DFT results

ordered In0.375Ga0.5Al0.125As (Pm), -2% equibiaxial strain in (001) by GGA-PBE → lattice constant a 5.775 Å, lattice constant b 4.093 Å, lattice constant c 17.02 Å, density 5.159 g/cm³, mean distance to the nearest neighbour 2.513 Å, shortest distance from In to its first shell of neighbours 2.601 Å